Within HISS, Rh on Si's site in β-Si3N4 (space group P63/m) (net spin 1 μB at charge -2 and 0 μB at charge -3, in a metastable form at charge -2) (remark: one charge is never the lowest (negative U); the spin is unsure; a lower electronic state was found; such values missed their lab check) is found to have an E_em for electron capture at q = -2 (vertical, if radiative) of 0.21 eV, a vertical photoionisation energy for electron release from charge state -3 of 3.38 eV, a vertical transition energy for radiative hole capture, initial charge state -3 of 3.25 eV and a vertical photoionisation energy for hole release from charge state -2 of 6.42 eV.
Interstitial Mo in monoclinic HfO2 (space group P21/c) (net spin 1 μB at charge +5 and 2 μB at charge +4) was studied in DD-r2SCAN (remark: the spin is unsure; an unsure charge correction; such values missed their lab check), where its E_em for electron capture at q = +5 (vertical, if radiative) equals 3.98 eV and its vertical photoionisation energy for electron release from charge state +4 equals 5.96 eV.
Within DD-r2SCAN, a Si_N center in wurtzite GaN (space group P63mc) (spin state with total moment 2 μB for defect charge +1 and 1 μB for defect charge 0) (remark: one charge is never the lowest (negative U); the same atoms are lower as another defect; such values missed their lab check) is found to have an E_em for electron capture at q = +1 (vertical, if radiative) of 1.72 eV, a vertical photoionisation energy for electron release from charge state 0 of 2.80 eV, a vertical transition energy for radiative hole capture, initial charge state 0 of 0.90 eV and a vertical photoionisation energy for hole release from charge state +1 of 1.98 eV.
Within HSE, a V_O center in monoclinic ZrO2 (space group P21/c) (O site with 4 Zr ligands, mean bond length 2.21 Å, net spin moment 0 μB when the charge is 0 and 1 μB when it is -1) (remark: the host also self-traps holes; such energies were too low in their lab check) is found to have a vertical transition energy for radiative hole capture, initial charge state -1 of 4.30 eV.
A Sb_Si center in α-quartz SiO2 (space group P3221) (net spin moment: 1 μB for charge 0, 0 μB for charge -1, metastable defect configuration for charge 0) was studied in HISS (remark: such values missed their lab check), where its E_em for electron capture at q = 0 (vertical, if radiative) equals 2.44 eV, its vertical photoionisation energy for electron release from charge state -1 equals 5.63 eV, its vertical transition energy for radiative hole capture, initial charge state -1 equals 3.34 eV and its vertical photoionisation energy for hole release from charge state 0 equals 6.54 eV.
Within HISS, a V_Si-Ge_Si pair in c-Si (spin state with total moment 0 μB for defect charge +2 and 1 μB for defect charge +1) (remark: such values missed their lab check) is found to have an E_em for electron capture at q = +2 (vertical, if radiative) of 1.13 eV, a vertical photoionisation energy for electron release from charge state +1 of 1.34 eV, a vertical transition energy for radiative hole capture, initial charge state +1 of 0.08 eV and a vertical photoionisation energy for hole release from charge state +2 of 0.29 eV.
A Fe_i center in 4H-SiC (net spin moment: 3 μB for charge +1, 2 μB for charge 0, metastable defect configuration for charge 0) was studied in DD-r2SCAN (remark: such values missed their lab check), where its E_em for electron capture at q = +1 (vertical, if radiative) equals 0.84 eV, its vertical photoionisation energy for electron release from charge state 0 equals 1.66 eV, its vertical transition energy for radiative hole capture, initial charge state 0 equals 1.84 eV and its vertical photoionisation energy for hole release from charge state +1 equals 2.66 eV.